When the (0 1 0) surface plane of calcium zirconium sulfide CaZrS3 (Pnma) (slab thickness = 5.5 Å) is calculated with r2SCAN+D3(BJ) (remark: doubtful: it includes the strain energy of another functional's geometry), the surface energy γ is 1.14 J/m2.
We ran PW91 on the (0001) surface of D019 Fe3Ge (P63/mmc) (8.3 Å film) (remark: doubtful: it includes the strain energy of another functional's geometry) and found that its surface energy γ is 1.49 J/m2.
We ran PBE on the (11-20) surface plane of palladium telluride PdTe2 (P-3m1) (slab thickness = 4.0 Å) and found that its surface energy γ is 0.41 J/m2.
When the (11-20) surface plane of tantalum phosphide TaP (P-6m2) (slab thickness = 9.9 Å) is calculated with r2SCAN (remark: doubtful: it includes the strain energy of another functional's geometry), the surface energy γ is 2.73 J/m2.
When the (1 1 0) surface plane of cesium potassium manganese hydride CsKMnH6 (F-43m) (slab thickness = 12.0 Å) is calculated with PBE (remark: doubtful: it includes the strain energy of another functional's geometry), the surface energy γ is 0.15 J/m2.
When the (0001) surface plane of rhombohedral In2O3 (slab thickness = 4.9 Å) is calculated with PBEsol, the surface energy γ is 1.25 J/m2.
We ran r2SCAN on the (11-20) surface plane of RhCo intermetallic (R-3m) (slab thickness = 9.1 Å) (remark: doubtful: it includes the strain energy of another functional's geometry) and found that its surface energy γ is 2.29 J/m2.
When the (10-10) surface plane of Al2NP (R-3m) (slab thickness = 5.5 Å) is calculated with PET-OMAD-S (machine-learned potential), the surface energy γ is 0.79 J/m2.
We ran optB88-vdW on the (11-20) surface plane of barium hafnium nitride BaHfN2 (R3m) (slab thickness = 5.5 Å) and found that its surface energy γ is 1.14 J/m2.
When the (0 1 0) surface plane of Ta3Nb intermetallic (Cmmm) (slab thickness = 9.4 Å) is calculated with PBEsol (remark: doubtful: it includes the strain energy of another functional's geometry), the surface energy γ is 2.48 J/m2.
When the (11-20) surface of LaYO3 (P3m1) (5.7 Å film) is calculated with PW91 (remark: doubtful: it includes the strain energy of another functional's geometry), the surface energy γ is 1.25 J/m2.
We ran LDA on the (0 1 0) surface plane of Ni2GeSi (P21/m) (slab thickness = 5.1 Å) (remark: doubtful: it includes the strain energy of another functional's geometry) and found that its surface energy γ is 1.87 J/m2.
When the (0 1 0) surface plane of hafnium zirconium oxide HfZrO4 (Cmmm) (slab thickness = 10.4 Å) is calculated with PET-OMat-S (machine-learned potential), the surface energy γ is 1.09 J/m2.
When the (11-20) surface plane of BeGeAs2 (P3m1) (slab thickness = 9.5 Å) is calculated with PET-MAD-S 1.6 (machine-learned potential), the surface energy γ is 0.74 J/m2.
When the (11-20) surface plane of AlInPSb (R3m) (slab thickness = 4.2 Å) is calculated with PBE (remark: doubtful: it includes the strain energy of another functional's geometry), the surface energy γ is 0.28 J/m2.
When the (0 1 0) surface plane of In3PAsSb (Imm2) (slab thickness = 6.5 Å) is calculated with PET-MAD-S 1.6 (machine-learned potential), the surface energy γ is 0.59 J/m2.
When the (1 0 0) surface plane of NiAg2Cu3 intermetallic (C2/m) (slab thickness = 4.0 Å) is calculated with r2SCAN (remark: doubtful: it includes the strain energy of another functional's geometry), the surface energy γ is 1.35 J/m2.
When the (1 0 0) surface plane of lithium iron arsenide LiFeAs (P4/nmm) (slab thickness = 9.3 Å) is calculated with PBEsol (remark: doubtful), the surface energy γ is 1.60 J/m2.
When the (11-20) surface plane of indium gold antimonide InAuSb2 (R3m) (slab thickness = 9.0 Å) is calculated with PET-MAD-S 1.6 (machine-learned potential), the surface energy γ is 0.39 J/m2.
When the (11-20) surface plane of InZr2C MAX phase (P63/mmc) (slab thickness = 5.0 Å) is calculated with PBEsol, the surface energy γ is 2.14 J/m2.
We ran r2SCAN on the (1 1 0) surface plane of rock salt KCl (slab thickness = 6.6 Å) and found that its surface energy γ is 0.31 J/m2. When KCl (Fm-3m) is measured, the surface energy is 0.11 J/m² (298 K).
When the (1 0 1) surface plane of YTi2Ga4 intermetallic (I4/mmm) (slab thickness = 4.2 Å) is calculated with r2SCAN (remark: doubtful: it includes the strain energy of another functional's geometry), the surface energy γ is 1.51 J/m2.
When the (11-20) surface plane of TlPb intermetallic (R-3m) (slab thickness = 8.6 Å) is calculated with AM05 (remark: doubtful: it includes the strain energy of another functional's geometry), the surface energy γ is 0.40 J/m2.
We ran PET-OMat-S (machine-learned potential) on the (0 0 1) surface plane of MnP-type RhGe (slab thickness = 9.7 Å) and found that its surface energy γ is 1.38 J/m2.